Within r2SCAN+rVV10, from the optical spectrum, KZr3AsS4 (Pmma) (wavelength: 633, thickness: 10) is found to have a conduction-electron plasma energy of 2.30 eV. Sr2W2O3N3 (R-3m) was studied in DFT (r2SCAN), where its magnetic moment per atom equals 0.00 Bohr magnetons per atom. Within r2SCAN, of the electrons alone, at long wavelengths, Mo3O9·H2O (Cm) is found to have a birefringence of 0.316 and a refraction index of 2.246. ordered NaBr0.2Cl0.8 (R-3m) was studied in DFT (r2SCAN), where its clamped-ion permittivity ε∞ computed with the r2SCAN functional equals 2.48. Pb2MgTeO6 (Fm-3m) was studied in DFT (r2SCAN), where its magnetic moment per atom equals 0.00 Bohr magnetons per atom. BiTaMo2S6 (C2/m) was studied in optB86b-vdW, where its formation energy per atom equals -0.93 eV per atom. PdO2 (P-3m1) was studied in r2SCAN+rVV10, where its magnetic moment per atom equals 0.00 Bohr magnetons per atom. Ti2Mo3Si3 (Cmcm) was studied in r2SCAN+rVV10, where its average volume per atom equals 14.7 Å3/atom. barium thorate (Imma) was studied in DFT (r2SCAN), where its magnetic moment per atom equals 0.00 Bohr magnetons per atom. KTh2V3O12 (C2/c) was studied in DFT (r2SCAN), where its ρ_calc equals 5.35 g/cm3, its ΔE vs. competing phases equals -32 meV atom⁻¹ and its cohesive energy of the solid equals 6.50 eV per atom. Within r2SCAN+rVV10, K2GeTe3 (C2/m) is found to have a magnetic moment per atom of 0.00 Bohr magnetons per atom. BiSbSe2Br2 (P3m1) was studied in r2SCAN+rVV10, where its theoretical min. direct gap equals 1.28 eV.